tetragonal CaC4O4 (No. 141), negative charge carriers (e⁻) / r2SCAN + spin-orbit coupling / 300 K Seebeck coefficient when doped to 1e+18 carriers per cubic centimeter -674 uV/K / 300 K Seebeck coefficient when doped to 1e+19 carriers per cubic centimeter -476 uV/K / 300 K Seebeck coefficient when doped to 1e+20 carriers per cubic centimeter -281 uV/K / 300 K Seebeck coefficient when doped to 1e+21 carriers per cubic centimeter -111 uV/K
GeAsSe (C2/m), electrons / r2SCAN + spin-orbit coupling (remark: The undoped crystal's own electrons and holes change the coefficient by 10 μV/K or more up to 10¹⁸ per cm³ at 600 K and up to 10¹⁹ at 900 K, and the second set's often at heavier doping and lower temperature too. Those values hang on the gap, and on giving electrons and holes the same relaxation time. r2SCAN usually makes a gap too narrow. HSE06 gives these bands a gap of 1.06 eV) / 300 K Seebeck coefficient when doped to 1e+18 carriers per cubic centimeter -561 uV/K / 300 K Seebeck coefficient when doped to 1e+19 carriers per cubic centimeter -364 uV/K / 300 K Seebeck coefficient when doped to 1e+20 carriers per cubic centimeter -176 uV/K / 300 K Seebeck coefficient when doped to 1e+21 carriers per cubic centimeter -46 uV/K
rhombohedral Cu3Mg2SbO6 (No. 167), negative charge carriers (e⁻) / r2SCAN + spin-orbit coupling / 300 K Seebeck coefficient when doped to 1e+18 carriers per cubic centimeter -441 uV/K / 300 K Seebeck coefficient when doped to 1e+19 carriers per cubic centimeter -247 uV/K / 300 K Seebeck coefficient when doped to 1e+20 carriers per cubic centimeter -91 uV/K / 300 K Seebeck coefficient when doped to 1e+21 carriers per cubic centimeter -18 uV/K
orthorhombic Li3AuS2 (lithium gold sulfide) (No. 72), mobile holes (h⁺) / HSE06 + spin-orbit coupling / 300 K Seebeck coefficient when doped to 1e+18 carriers per cubic centimeter 432 uV/K / 300 K Seebeck coefficient when doped to 1e+19 carriers per cubic centimeter 241 uV/K / 300 K Seebeck coefficient when doped to 1e+20 carriers per cubic centimeter 107 uV/K / 300 K Seebeck coefficient when doped to 1e+21 carriers per cubic centimeter 41 uV/K
MgSiP2 (Pna21), holes / HSE06 + spin-orbit coupling / 300 K Seebeck coefficient when doped to 1e+18 carriers per cubic centimeter 452 uV/K / 300 K Seebeck coefficient when doped to 1e+19 carriers per cubic centimeter 259 uV/K / 300 K Seebeck coefficient when doped to 1e+20 carriers per cubic centimeter 102 uV/K / 300 K Seebeck coefficient when doped to 1e+21 carriers per cubic centimeter 69 uV/K
Ba3In2P4 (C2/c), holes / HSE06 + spin-orbit coupling / 300 K Seebeck coefficient when doped to 1e+18 carriers per cubic centimeter 426 uV/K / 300 K Seebeck coefficient when doped to 1e+19 carriers per cubic centimeter 235 uV/K / 300 K Seebeck coefficient when doped to 1e+20 carriers per cubic centimeter 89 uV/K / 300 K Seebeck coefficient when doped to 1e+21 carriers per cubic centimeter 35 uV/K
4H-AlN (P63mc), electrons / HSE06 + spin-orbit coupling / 300 K Seebeck coefficient when doped to 1e+18 carriers per cubic centimeter -480 uV/K / 300 K Seebeck coefficient when doped to 1e+19 carriers per cubic centimeter -285 uV/K / 300 K Seebeck coefficient when doped to 1e+20 carriers per cubic centimeter -113 uV/K / 300 K Seebeck coefficient when doped to 1e+21 carriers per cubic centimeter -34 uV/K
orthorhombic Sc2Se3 (scandium selenide) (No. 70), negative charge carriers (e⁻) / HSE06 + spin-orbit coupling / 300 K Seebeck coefficient when doped to 1e+18 carriers per cubic centimeter -507 uV/K / 300 K Seebeck coefficient when doped to 1e+19 carriers per cubic centimeter -312 uV/K / 300 K Seebeck coefficient when doped to 1e+20 carriers per cubic centimeter -135 uV/K / 300 K Seebeck coefficient when doped to 1e+21 carriers per cubic centimeter -30 uV/K
TiO2(B) (C2/m), holes / r2SCAN + spin-orbit coupling (remark: The holes are so heavy that they may hop rather than move in bands, which the calculation assumes) / 300 K Seebeck coefficient when doped to 1e+18 carriers per cubic centimeter 767 uV/K / 300 K Seebeck coefficient when doped to 1e+19 carriers per cubic centimeter 569 uV/K / 300 K Seebeck coefficient when doped to 1e+20 carriers per cubic centimeter 372 uV/K / 300 K Seebeck coefficient when doped to 1e+21 carriers per cubic centimeter 187 uV/K
rock-salt LaAs (No. 225), mobile holes (h⁺) / r2SCAN + spin-orbit coupling (remark: The undoped crystal's own electrons and holes change the coefficient by 10 μV/K or more up to 10¹⁹ per cm³ at 300 K, up to 10²⁰ at 600 K and up to 10²⁰ at 900 K, and the second set's often at heavier doping and lower temperature too. Those values, of which some even have their sign reversed, hang on the overlap, and on giving electrons and holes the same relaxation time. r2SCAN can close a real gap. HSE06 gives these bands no gap) / 300 K Seebeck coefficient when doped to 1e+18 carriers per cubic centimeter -57 uV/K / 300 K Seebeck coefficient when doped to 1e+19 carriers per cubic centimeter -24 uV/K / 300 K Seebeck coefficient when doped to 1e+20 carriers per cubic centimeter 78 uV/K / 300 K Seebeck coefficient when doped to 1e+21 carriers per cubic centimeter 57 uV/K
monoclinic HfZr2Ni3PdAs4 (No. 6), mobile holes (h⁺) / r2SCAN + spin-orbit coupling (remark: The undoped crystal's own electrons and holes change the coefficient by 10 μV/K or more up to 10²¹ per cm³ at 300 K, up to 10²¹ at 600 K and up to 10²¹ at 900 K, and the second set's often at heavier doping and lower temperature too. Those values, of which some even have their sign reversed, hang on the overlap, and on giving electrons and holes the same relaxation time. r2SCAN can close a real gap. HSE06 gives these bands no gap) / 300 K Seebeck coefficient when doped to 1e+18 carriers per cubic centimeter -1 uV/K / 300 K Seebeck coefficient when doped to 1e+19 carriers per cubic centimeter -1 uV/K / 300 K Seebeck coefficient when doped to 1e+20 carriers per cubic centimeter 2 uV/K / 300 K Seebeck coefficient when doped to 1e+21 carriers per cubic centimeter 17 uV/K
Ba4YSbO8 (Cmmm), holes / r2SCAN + spin-orbit coupling (remark: The holes are so heavy that they may hop rather than move in bands, which the calculation assumes) / 300 K Seebeck coefficient when doped to 1e+18 carriers per cubic centimeter 698 uV/K / 300 K Seebeck coefficient when doped to 1e+19 carriers per cubic centimeter 499 uV/K / 300 K Seebeck coefficient when doped to 1e+20 carriers per cubic centimeter 303 uV/K / 300 K Seebeck coefficient when doped to 1e+21 carriers per cubic centimeter 120 uV/K
monoclinic Sr3La4O9 (strontium lanthanum oxide) (No. 9), negative charge carriers (e⁻) / HSE06 + spin-orbit coupling / 300 K Seebeck coefficient when doped to 1e+18 carriers per cubic centimeter -581 uV/K / 300 K Seebeck coefficient when doped to 1e+19 carriers per cubic centimeter -384 uV/K / 300 K Seebeck coefficient when doped to 1e+20 carriers per cubic centimeter -193 uV/K / 300 K Seebeck coefficient when doped to 1e+21 carriers per cubic centimeter -60 uV/K
tetragonal AgGa2AsSe2 (No. 119), negative charge carriers (e⁻) / HSE06 + spin-orbit coupling / 300 K Seebeck coefficient when doped to 1e+18 carriers per cubic centimeter -206 uV/K / 300 K Seebeck coefficient when doped to 1e+19 carriers per cubic centimeter -69 uV/K
tetragonal ZnIn2GeN4 (No. 121), negative charge carriers (e⁻) / HSE06 + spin-orbit coupling / 300 K Seebeck coefficient when doped to 1e+18 carriers per cubic centimeter -242 uV/K / 300 K Seebeck coefficient when doped to 1e+19 carriers per cubic centimeter -86 uV/K / 300 K Seebeck coefficient when doped to 1e+20 carriers per cubic centimeter -24 uV/K
CaGaB3O7 (Cmme), holes / r2SCAN + spin-orbit coupling / 300 K Seebeck coefficient when doped to 1e+18 carriers per cubic centimeter 589 uV/K / 300 K Seebeck coefficient when doped to 1e+19 carriers per cubic centimeter 393 uV/K / 300 K Seebeck coefficient when doped to 1e+20 carriers per cubic centimeter 219 uV/K / 300 K Seebeck coefficient when doped to 1e+21 carriers per cubic centimeter 114 uV/K
tetragonal HgBeS2 (mercury beryllium sulfide) (No. 122), mobile holes (h⁺) / r2SCAN + spin-orbit coupling / 300 K Seebeck coefficient when doped to 1e+18 carriers per cubic centimeter 533 uV/K / 300 K Seebeck coefficient when doped to 1e+19 carriers per cubic centimeter 342 uV/K / 300 K Seebeck coefficient when doped to 1e+20 carriers per cubic centimeter 184 uV/K / 300 K Seebeck coefficient when doped to 1e+21 carriers per cubic centimeter 83 uV/K
orthorhombic SrYAgTe2S (No. 63), negative charge carriers (e⁻) / r2SCAN + spin-orbit coupling (remark: The undoped crystal's own electrons and holes change the coefficient by 10 μV/K or more up to 10¹⁸ per cm³ at 900 K, and the second set's often at heavier doping and lower temperature too. Those values hang on the gap, and on giving electrons and holes the same relaxation time. r2SCAN usually makes a gap too narrow. HSE06 gives these bands a gap of 1.39 eV) / 300 K Seebeck coefficient when doped to 1e+18 carriers per cubic centimeter -421 uV/K / 300 K Seebeck coefficient when doped to 1e+19 carriers per cubic centimeter -229 uV/K / 300 K Seebeck coefficient when doped to 1e+20 carriers per cubic centimeter -81 uV/K / 300 K Seebeck coefficient when doped to 1e+21 carriers per cubic centimeter -27 uV/K
monoclinic Y2MgF8 (yttrium magnesium fluoride) (No. 12), mobile holes (h⁺) / HSE06 + spin-orbit coupling (remark: The holes are so heavy that they may hop rather than move in bands, which the calculation assumes) / 300 K Seebeck coefficient when doped to 1e+18 carriers per cubic centimeter 809 uV/K / 300 K Seebeck coefficient when doped to 1e+19 carriers per cubic centimeter 610 uV/K / 300 K Seebeck coefficient when doped to 1e+20 carriers per cubic centimeter 412 uV/K / 300 K Seebeck coefficient when doped to 1e+21 carriers per cubic centimeter 211 uV/K
triclinic BiZrO4 (bismuth zirconium oxide) (No. 2), negative charge carriers (e⁻) / HSE06 + spin-orbit coupling / 300 K Seebeck coefficient when doped to 1e+18 carriers per cubic centimeter -503 uV/K / 300 K Seebeck coefficient when doped to 1e+19 carriers per cubic centimeter -307 uV/K / 300 K Seebeck coefficient when doped to 1e+20 carriers per cubic centimeter -131 uV/K / 300 K Seebeck coefficient when doped to 1e+21 carriers per cubic centimeter -32 uV/K
Ba3YScS6 (R-3c), electrons / r2SCAN + spin-orbit coupling / 300 K Seebeck coefficient when doped to 1e+18 carriers per cubic centimeter -668 uV/K / 300 K Seebeck coefficient when doped to 1e+19 carriers per cubic centimeter -470 uV/K / 300 K Seebeck coefficient when doped to 1e+20 carriers per cubic centimeter -271 uV/K / 300 K Seebeck coefficient when doped to 1e+21 carriers per cubic centimeter -70 uV/K
marcasite-type RuSb2, mobile holes (h⁺) / r2SCAN + spin-orbit coupling (remark: The undoped crystal's own electrons and holes change the coefficient by 10 μV/K or more up to 10¹⁸ per cm³ at 300 K, up to 10²⁰ at 600 K and up to 10²⁰ at 900 K, and the second set's often at heavier doping and lower temperature too. Those values hang on the gap, and on giving electrons and holes the same relaxation time. HSE06 gives these bands a gap of 0.52 eV) / 300 K Seebeck coefficient when doped to 1e+18 carriers per cubic centimeter 261 uV/K / 300 K Seebeck coefficient when doped to 1e+19 carriers per cubic centimeter 271 uV/K / 300 K Seebeck coefficient when doped to 1e+20 carriers per cubic centimeter 137 uV/K / 300 K Seebeck coefficient when doped to 1e+21 carriers per cubic centimeter 71 uV/K
trigonal AlGeP (No. 156), mobile holes (h⁺) / r2SCAN + spin-orbit coupling (remark: The undoped crystal's own electrons and holes change the coefficient by 10 μV/K or more up to 10¹⁸ per cm³ at 900 K, and the second set's often at heavier doping and lower temperature too. Those values hang on the gap, and on giving electrons and holes the same relaxation time. r2SCAN usually makes a gap too narrow. HSE06 gives these bands a gap of 1.20 eV) / 300 K Seebeck coefficient when doped to 1e+18 carriers per cubic centimeter 390 uV/K / 300 K Seebeck coefficient when doped to 1e+19 carriers per cubic centimeter 206 uV/K / 300 K Seebeck coefficient when doped to 1e+20 carriers per cubic centimeter 80 uV/K / 300 K Seebeck coefficient when doped to 1e+21 carriers per cubic centimeter 20 uV/K
vendidaite (Al2(SO4)(OH)3Cl·6H2O), mobile holes (h⁺) / r2SCAN + spin-orbit coupling (remark: The holes are so heavy that they may hop rather than move in bands, which the calculation assumes) / 300 K Seebeck coefficient when doped to 1e+18 carriers per cubic centimeter 757 uV/K / 300 K Seebeck coefficient when doped to 1e+19 carriers per cubic centimeter 559 uV/K / 300 K Seebeck coefficient when doped to 1e+20 carriers per cubic centimeter 360 uV/K / 300 K Seebeck coefficient when doped to 1e+21 carriers per cubic centimeter 159 uV/K
tetragonal CaRh2Si2 (calcium rhodium silicide) (No. 139), mobile holes (h⁺) / r2SCAN + spin-orbit coupling (remark: The undoped crystal's own electrons and holes change the coefficient by 10 μV/K or more up to 10²¹ per cm³ at 300 K, up to 10²¹ at 600 K and up to 10²¹ at 900 K, and the second set's often at heavier doping and lower temperature too. Those values hang on the overlap, and on giving electrons and holes the same relaxation time. HSE06 gives these bands no gap) / 300 K Seebeck coefficient when doped to 1e+18 carriers per cubic centimeter 0 uV/K / 300 K Seebeck coefficient when doped to 1e+19 carriers per cubic centimeter 0 uV/K / 300 K Seebeck coefficient when doped to 1e+20 carriers per cubic centimeter 0 uV/K / 300 K Seebeck coefficient when doped to 1e+21 carriers per cubic centimeter 0 uV/K
NaCl·2H2O (P21/c), holes / HSE06 + spin-orbit coupling (remark: The holes are so heavy that they may hop rather than move in bands, which the calculation assumes) / 300 K Seebeck coefficient when doped to 1e+18 carriers per cubic centimeter 792 uV/K / 300 K Seebeck coefficient when doped to 1e+19 carriers per cubic centimeter 594 uV/K / 300 K Seebeck coefficient when doped to 1e+20 carriers per cubic centimeter 395 uV/K / 300 K Seebeck coefficient when doped to 1e+21 carriers per cubic centimeter 196 uV/K
BiAuOS (C2/m), electrons / HSE06 + spin-orbit coupling / 300 K Seebeck coefficient when doped to 1e+18 carriers per cubic centimeter 33 uV/K / 300 K Seebeck coefficient when doped to 1e+19 carriers per cubic centimeter -104 uV/K / 300 K Seebeck coefficient when doped to 1e+20 carriers per cubic centimeter -33 uV/K
rhombohedral AgNO3 (No. 160), mobile holes (h⁺) / r2SCAN + spin-orbit coupling / 300 K Seebeck coefficient when doped to 1e+18 carriers per cubic centimeter 739 uV/K / 300 K Seebeck coefficient when doped to 1e+19 carriers per cubic centimeter 541 uV/K / 300 K Seebeck coefficient when doped to 1e+20 carriers per cubic centimeter 344 uV/K / 300 K Seebeck coefficient when doped to 1e+21 carriers per cubic centimeter 160 uV/K
Si2Se3S (Cm), holes / r2SCAN + spin-orbit coupling / 300 K Seebeck coefficient when doped to 1e+18 carriers per cubic centimeter 623 uV/K / 300 K Seebeck coefficient when doped to 1e+19 carriers per cubic centimeter 425 uV/K / 300 K Seebeck coefficient when doped to 1e+20 carriers per cubic centimeter 234 uV/K / 300 K Seebeck coefficient when doped to 1e+21 carriers per cubic centimeter 74 uV/K
Sr4Sn4O11 (Pm), electrons / HSE06 + spin-orbit coupling / 300 K Seebeck coefficient when doped to 1e+18 carriers per cubic centimeter -363 uV/K / 300 K Seebeck coefficient when doped to 1e+19 carriers per cubic centimeter -177 uV/K / 300 K Seebeck coefficient when doped to 1e+20 carriers per cubic centimeter -52 uV/K
orthorhombic LuY7O12 (lutetium yttrium oxide) (No. 24), negative charge carriers (e⁻) / r2SCAN + spin-orbit coupling / 300 K Seebeck coefficient when doped to 1e+18 carriers per cubic centimeter -414 uV/K / 300 K Seebeck coefficient when doped to 1e+19 carriers per cubic centimeter -223 uV/K / 300 K Seebeck coefficient when doped to 1e+20 carriers per cubic centimeter -74 uV/K / 300 K Seebeck coefficient when doped to 1e+21 carriers per cubic centimeter -11 uV/K
K2PdP2 (Cmcm), holes / r2SCAN + spin-orbit coupling (remark: The undoped crystal's own electrons and holes change the coefficient by 10 μV/K or more up to 10¹⁸ per cm³ at 900 K, and the second set's often at heavier doping and lower temperature too. Those values hang on the gap, and on giving electrons and holes the same relaxation time. r2SCAN usually makes a gap too narrow. HSE06 gives these bands a gap of 1.77 eV) / 300 K Seebeck coefficient when doped to 1e+18 carriers per cubic centimeter 655 uV/K / 300 K Seebeck coefficient when doped to 1e+19 carriers per cubic centimeter 456 uV/K / 300 K Seebeck coefficient when doped to 1e+20 carriers per cubic centimeter 257 uV/K / 300 K Seebeck coefficient when doped to 1e+21 carriers per cubic centimeter 48 uV/K